When the In-Au-Ni-Sn compound InAuNiSn [#156] (+1.5% biaxial strain in (11-20), no Poisson relaxation) is calculated with DFT-r2SCAN, the mean distance to the nearest neighbour is 2.652 Å, the shortest distance from In to its first shell of neighbours is 2.683 Å and the longest distance from In to its first shell of neighbours is 2.844 Å.
We ran DFT-r2SCAN on the Ag-Cu-Ga compound AgCu3Ga2 [#156] (with the lattice vectors of AgCu3Al2) and found that its mean distance to the nearest neighbour is 2.577 Å and its mean distance from the Ga site to its 12 nearest neighbours is 2.696 Å.
When rock-salt ZrN [Fm-3m] (-2.4% biaxial strain in the (111) plane, other dimensions held) is calculated with DFT-r2SCAN, the mean distance to the nearest neighbour is 2.257 Å, the shortest distance from Zr to its first shell of neighbours is 2.257 Å and the longest distance from Zr to its first shell of neighbours is 2.257 Å.
When the strontium palladium hydride SrPdH6 [#166] (under uniaxial strain of -2.25% in the [0001] direction, other dimensions fixed) is calculated with DFT-r2SCAN, the mean distance to the nearest neighbour is 1.747 Å, the shortest distance from H to its first shell of neighbours is 1.616 Å and the longest distance from H to its first shell of neighbours is 1.616 Å.
We ran DFT-PBEsol on the Re-Sn compound ReSn4 [#69] (with the lattice vectors of MnSn4) and found that its mean distance to the nearest neighbour is 2.725 Å and its mean distance from the Re site to its 8 nearest neighbours is 2.725 Å.
We ran DFT-r2SCAN on Bi2Te2O7 [C2/m] (+2% uniaxial strain along [100], other dimensions held) and found that its mean distance to the nearest neighbour is 2.011 Å, its shortest distance from Te to its first shell of neighbours is 1.894 Å and its longest distance from Te to its first shell of neighbours is 2.244 Å.
We ran DFT-r2SCAN on t-ZrO2 (applied [100]–[001] shear of +3%) and found that its mean distance to the nearest neighbour is 2.073 Å, its shortest distance from O to its first shell of neighbours is 2.072 Å and its longest distance from O to its first shell of neighbours is 2.080 Å.
We ran DFT-HSE06 on the copper indium aluminum sulfide CuIn4AlS8 [#111] (with the lattice vectors of CuIn4AlSe8) and found that its mean distance to the nearest neighbour is 2.389 Å and its mean distance from the S site to its 3 nearest neighbours is 2.472 Å.
We ran DFT-HSE06 on YCd2SbO6 [#146] (applied [0001]–[11-20] shear of +2.25%) and found that its mean distance to the nearest neighbour is 2.053 Å, its shortest distance from Y to its first shell of neighbours is 2.194 Å and its longest distance from Y to its first shell of neighbours is 2.332 Å.
When the zinc arsenide ZnAs2 [#98] (with the lattice vectors of CdAs2) is calculated with DFT-r2SCAN, the mean distance to the nearest neighbour is 2.549 Å and the mean distance from the Zn site to its 4 nearest neighbours is 2.722 Å.
When orthorhombic ZnSiN2 (applied [001]–[100] shear of +3.6%) is calculated with DFT-r2SCAN, the mean distance to the nearest neighbour is 1.811 Å, the shortest distance from N to its first shell of neighbours is 1.732 Å and the longest distance from N to its first shell of neighbours is 1.754 Å.
When wurtzite-stannite Ag2ZnSiS4 (+2% biaxial strain in (001), no Poisson relaxation) is calculated with DFT-r2SCAN, the mean distance to the nearest neighbour is 2.275 Å, the shortest distance from S to its first shell of neighbours is 2.136 Å and the longest distance from S to its first shell of neighbours is 2.614 Å.
When MgSc2O4 [R3m] (on the lattice of MgGa2O4) is calculated with DFT-r2SCAN, the mean distance to the nearest neighbour is 1.933 Å and the mean distance from the Sc site to its first shell of neighbours is 2.006 Å.
When Cr3MnAl2 [P4mm] (on the lattice of Cr3MnGa2) is calculated with DFT-r2SCAN, the mean distance to the nearest neighbour is 2.427 Å and the mean distance from the Al site to its 14 nearest neighbours is 2.692 Å.
We ran DFT-r2SCAN on trigonal BaSi2 (under uniaxial strain of -2.4% in the [11-20] direction, other dimensions fixed) and found that its mean distance to the nearest neighbour is 2.697 Å, its shortest distance from Ba to its first shell of neighbours is 3.285 Å and its longest distance from Ba to its first shell of neighbours is 3.321 Å.
We ran DFT-r2SCAN on the indium gallium oxide InGaO3 [#161] (+1.5% biaxial strain in (0001), no Poisson relaxation) and found that its mean distance to the nearest neighbour is 1.991 Å, its shortest distance from O to its first shell of neighbours is 1.954 Å and its longest distance from O to its first shell of neighbours is 2.258 Å.
We ran r2SCAN+D3(BJ) on As2Se3 [#12] (under uniaxial strain of -1.5% in the [010] direction, other dimensions fixed) and found that its mean distance to the nearest neighbour is 2.478 Å, its shortest distance from As to its first shell of neighbours is 2.419 Å and its longest distance from As to its first shell of neighbours is 2.840 Å.
We ran DFT-r2SCAN on the Mg-Pd-Cd compound MgPd2Cd [#225] (with the lattice vectors of MgPd2Cu) and found that its mean distance to the nearest neighbour is 2.643 Å and its mean distance from the Cd site to its 8 nearest neighbours is 2.643 Å.
When 2H-NbS2 [#194] (+2.4% biaxial strain in (0001), no Poisson relaxation) is calculated with r2SCAN+D3(BJ), the mean distance to the nearest neighbour is 2.494 Å, the shortest distance from Nb to its first shell of neighbours is 2.494 Å and the longest distance from Nb to its first shell of neighbours is 2.494 Å.
We ran DFT-PBEsol on the strontium zinc silicide SrZnSi [#194] (with the lattice vectors of BaZnSi) and found that its mean distance to the nearest neighbour is 2.811 Å and its mean distance from the Sr site to its 12 nearest neighbours is 3.467 Å.
We ran r2SCAN+D3(BJ) on gamma-InSe [R3m] (-3% biaxial strain in the (0001) plane, other dimensions held) and found that its mean distance to the nearest neighbour is 2.614 Å, its shortest distance from In to its first shell of neighbours is 2.613 Å and its longest distance from In to its first shell of neighbours is 2.769 Å.
When the lanthanum ruthenium germanide LaRu2Ge2 [#139] (with the lattice vectors of LaCo2Ge2) is calculated with DFT-r2SCAN, the mean distance to the nearest neighbour is 2.541 Å and the mean distance from the Ru site to its 4 nearest neighbours is 2.391 Å.
When Zn2Cd3SSe4 [Imm2] (+1.5% biaxial strain in the (001) plane, other dimensions held) is calculated with DFT-HSE06, the mean distance to the nearest neighbour is 2.524 Å, the shortest distance from Zn to its first shell of neighbours is 2.492 Å and the longest distance from Zn to its first shell of neighbours is 2.533 Å.
When the hafnium platinum selenide Hf3PtSe8 [#164] (+1.6% biaxial strain in (0001), no Poisson relaxation) is calculated with r2SCAN+D3(BJ), the mean distance to the nearest neighbour is 2.641 Å, the shortest distance from Pt to its first shell of neighbours is 2.530 Å and the longest distance from Pt to its first shell of neighbours is 2.530 Å.